Computed values

DFT (r2SCAN) gives NbVW (space group Imma) a modulus of elasticity in shear of 90.2 GPa, a Young modulus of 239 GPa, a Poisson's ratio of 0.33, a ρ of 11.2 g cm⁻³, a modulus of hydrostatic compression of 229 GPa and an A^U of 0.09. DFT (r2SCAN) gives FeAl2 (space group Pnma) an elastic stiffness C44 of 54.5 GPa, an elastic stiffness C55 of 63.3 GPa and an elastic stiffness C66 of 108 GPa. DFT (r2SCAN) predicts that Na3AgS2 (space group Ibam) has a mean Bader basin volume V_Bader of Na of 9.9 Å^3, a mean Bader basin volume V_Bader of Ag of 29.6 Å^3 and a mean Bader basin volume V_Bader of S of 39.5 Å^3. DFT (r2SCAN) predicts that Ba2Ni2Zn (space group Immm) has an average Ba Bader charge of 1.04 e, an average Ni Bader charge of -0.88 e and an average Zn Bader charge of -0.32 e. hybrid DFT (HSE06) gives NbO(N2H6)F5·H2O (space group Pnma) a calculated electronic band gap of 6.66 eV. r2SCAN+rVV10 predicts that C8H7CuO2S (space group Pc) has an abs(C_Q) for S of 26.7 MHz and a highest-frequency S NQR line of 13.5 MHz. r2SCAN+U predicts that Fr2Cu3NiF10 (space group P-1) has a calculated direct gap E_g^dir of 1.26 eV and a bandgap calculated with spin–orbit coupling (SOC) of 1.23 eV. hybrid DFT (HSE06) predicts that Zr3GeO8 (space group I-42m) has a calculated direct gap E_g^dir of 5.92 eV and a bandgap calculated with spin–orbit coupling (SOC) of 5.72 eV. DFT (r2SCAN) predicts that ZrNb2Fe9 (space group R-3m) has a plasma frequency ω_p of 2.62 eV, a root mean square (RMS) electron velocity on the Fermi surface of 2.39 ×10⁵ m/s, a ρ_0λ product of 18.7 ×10⁻¹⁶ Ω m², a minimum unscreened plasma frequency of 2.14 eV, a largest principal plasma frequency of 2.83 eV and a resistivity–mean free path product along the best axis of 16.3 ×10⁻¹⁶ Ω m². DFT (r2SCAN) gives TaPd8Zn2 (space group C2/m) a mean Bader basin volume V_Bader of Ta of 12.7 Å^3, a mean Bader basin volume V_Bader of Pd of 15.9 Å^3 and a mean Bader basin volume V_Bader of Zn of 11.5 Å^3. DFT (r2SCAN) gives BaGdCuO2(BO3) (space group P4bm) an ab-plane hole mass of 0.39 m₀. r2SCAN+rVV10 gives PbMgBr4 (space group P2/m) an electron effective mass parallel to the layers of 0.51 m₀, a m_e* (DOS) of 1.7 m₀, an electron effective density of states (Nc) at 300 K of 5.8e+19 cm^-3, an energy distance from the lowest conduction band to the next of 0.58 eV, an effective mass (holes) of 1.0 m₀ and an in-plane hole effective mass m*_h,∥ of 0.80 m₀. hybrid DFT (HSE06) predicts that NpTaO5 (space group C2/c) has a calculated electronic band gap of 3.34 eV. r2SCAN+SOC gives K4Ge2O[B4O8(OH)]2 (space group C2/c) a spin-splitting energy ΔE (VB) of 0.00 meV, a valence-band spin-splitting coefficient α of 0.00 eV Å, a spin-orbit-induced spin splitting in the conduction band of 0.00 meV and a conduction-band spin-splitting constant α of 0.00 eV Å. DFT (r2SCAN) predicts that Sc4C (space group P-3m1) has a real dielectric function ε_1(633 nm) of 6.2 and an imaginary part of the dielectric function at 633 nm of 14. DFT (r2SCAN) predicts that CoInZrS3 (space group Cmcm) has a distance to the convex hull of 50 meV per atom, a cohesive energy of 4.70 eV/atom and a ρ of 4.76 g cm⁻³.